Calculated properties

* β-Si3N4 in P63/m, Tc on Si's site, charge -1: r2SCAN meta-GGA Bader charge of Si (one atom 3.1 Å from the defect's centre) 3.09 e, Bader charge of N (mean over 3 atoms 3.3 Å from the defect's centre) -2.31 e, Bader charge of Si (mean over 2 atoms 3.3 Å from the defect's centre) 3.08 e
* clean Si(100)-p(2×2) surface with asymmetric dimers, surface Si atom (bonded to 3 Si, and to O of the adsorbate; 0.5 Å below the adsorbate-free surface's top heavy atom) beside intact adsorbed Cr(CO)6, adsorbate coverage of 0.85 per nm²: r2SCAN on r2SCAN+rVV10 geometries Bader charge of Si (ground state) 0.40 e, Bader charge of Si (with the core hole, counting its charge) -0.51 e
* clean NiSi(010) (Pnma setting, b the shortest axis), surface Si atom (bonded to 4 Ni and Si, and to C of the adsorbate; 0.1 Å above the adsorbate-free surface's top heavy atom; one of 2 alike) beside reacted RuCp2 (rearranged), adsorbate coverage of 0.89 per nm²: r2SCAN on r2SCAN+rVV10 geometries (remark: the thin slab distorts; the surface is metastable, as it has a lower form; other products may be lower) Bader charge of Si (ground state) 0.95 e, Bader charge of Si (with the core hole, counting its charge) 0.02 e
* HfO2(-111) (monoclinic, clean surface), Si atom (in SiH3; bonded to 3 H, and to O of the surface) of reacted trisilylamine (split into SiH3 (on O) and H6NSi2 (on Hf)), adsorbate coverage of 0.76 per nm²: r2SCAN on r2SCAN+rVV10 geometries (remark: other products may be lower) Bader charge of Si (ground state) 2.77 e, Bader charge of Si (with the core hole, counting its charge) 2.16 e, adsorbate's gain of Bader electrons with the core hole (which overstates the charge transfer) 0.30
* clean Si-Co-Si trilayer-terminated CoSi2(111), surface Si atom (bonded to 3 Co and 3 Si, and to Cl of the adsorbate; level with the adsorbate-free surface's top heavy atom) beside reacted SiHCl3 (split into Cl2Si (on Co and Si), H (on Si) and Cl (on Co and Si)), adsorbate coverage of 0.91 per nm²: r2SCAN on r2SCAN+rVV10 geometries (remark: other products may be lower) Bader charge of Si (ground state) 0.98 e, Bader charge of Si (with the core hole, counting its charge) 0.00 e
* monoclinic IGZO (InGaZnO4) in P2/m, oxygen monovacancy neighboring a silicon dopant on a gallium site, Ga and Zn ordered in rows, charge +1, on the O site with 2 Ga at 1.88 to 2.15 Å and 2 Zn at 1.97 Å, atom: Si with 4 O at 1.63 to 1.66 Å, part of the defect: r2SCAN meta-GGA (remark: the vacancy's electrons may be shared out unevenly) Bader charge of Si (ground state) 3.20 e
* low quartz (silica), fluorine at an interstitial site neighboring a nitrogen dopant on an oxygen site, defect charge of 0: r2SCAN meta-GGA Bader charge of Si (one atom 3.2 Å from the defect's centre) 3.23 e, Bader charge of Si (one atom 3.7 Å from the defect's centre) 3.23 e, Bader charge of O (one atom 4.9 Å from the defect's centre) -1.61 e
* 4H-silicon carbide in P63mc, oxygen at an interstitial site neighboring a chlorine dopant on a carbon site, 4H polytype, charge +1, on the C site with 4 Si at 1.89 Å, atom: Si with 3 C at 1.84 Å and 1 Cl at 2.10 Å, 2.1 Å from the defect: r2SCAN meta-GGA Bader charge of Si (ground state) 2.75 e, change in the Bader charge of Si (from the perfect crystal) 0.01 e
* Si2N2O in Cmc21, F on O's site next to P on Si's site, charge 0: r2SCAN meta-GGA Bader charge of Si (one atom 3.2 Å from the defect's centre) 3.12 e, Bader charge of N (one atom 3.8 Å from the defect's centre) -2.31 e, Bader charge of N (one atom 3.9 Å from the defect's centre) -2.31 e, Bader charge of O (one atom 3.9 Å from the defect's centre) -1.64 e, Bader charge of O (one atom 4.1 Å from the defect's centre) -1.65 e, Bader charge of N (one atom 4.3 Å from the defect's centre) -2.31 e
* bare C54-phase TiSi2(001), surface Si atom (bonded to 2 Si and 4 Ti, and to As of the adsorbate; 0.1 Å above the adsorbate-free surface's top heavy atom) beside reacted AsH3 (split into AsH2 (on Si and Ti) and H (on Si and Ti)), adsorbate coverage of 0.64 per nm²: r2SCAN on r2SCAN+rVV10 geometries (remark: the thin slab distorts; the surface is metastable, as it has a lower form; other products may be lower) Bader charge of Si (ground state) -0.20 e, Bader charge of Si (with the core hole, counting its charge) -0.87 e
* Ru(0001) slab with H adatoms in threefold fcc sites at full monolayer coverage, Si atom (in C6H19N2Si, which has no bond to the surface; bonded to 2 N and 2 C) of reacted SiMe2(NMe2)2 (turned into C6H19N2Si (with H from the slab, with no bond to the surface)), adsorbate coverage of 0.99 per nm²: r2SCAN on r2SCAN+rVV10 geometries (remark: other products may be lower) Bader charge of Si (ground state) 2.90 e
* TiN(001)–amorphous SiO2–TiN(001) junction with O added at an areal density of 1.7 nm⁻², Si atom (bonded to 3 O at 1.59 to 1.74 Å and 1 Si at 2.36 Å; 1.4 Å from the defect's centre; 2.9 Å into the amorphous SiO2 from the electrode's outer plane) at an O vacancy (3.8 Å into the amorphous SiO2 from the electrode's outer plane) in a stack: r2SCAN meta-GGA (remark: one small model of the interface) Bader charge of Si (ground state) 2.54 e, gain of electrons on the atom with a core hole (in the bands within about 1 eV of the Fermi level) 0.07